First-principles data

r²SCAN on HSE06 geometries predicts that Ni on the Al site (Ni_Al) in aluminum nitride (AlN) (charge 0, spin 3/2, about C3v symmetry, nucleus: N with 4 Al at 1.89 to 1.90 Å, 4.78 Å from the atom with the most spin, mean of 9 alike) (remark: in a test radical the isotropic part was over 25% off the all-electron value) has an isotropic ¹⁴N hyperfine coupling a of 0.60 MHz and an axial ¹⁴N hyperfine coupling b (A∥ = a + 2b) of 0.24 MHz.